Simulation summary

Calculations on the reaction Ru(chd)(CO)3 → Ru(chd)(CO)3* (between the inhibitors; Ru(chd)(CO)3 = tricarbonyl(1,3-cyclohexadiene)ruthenium) at a full inhibitor layer of 3-hexyne (bound by hexyne → C6H9* + ½ H2; 3.2 per nm²), less one molecule per cell, on clean (0001) facet of Ru (simulation cell cross-section 1.57 nm²) with rev-vdW-DF2//r2SCAN+rVV10 (remark: not checked against measurements; other bonds change too; the inhibitors move aside, over an unknown barrier) yield a reaction energy to the adsorbed products, relative to the separated reactants of -2.08 eV.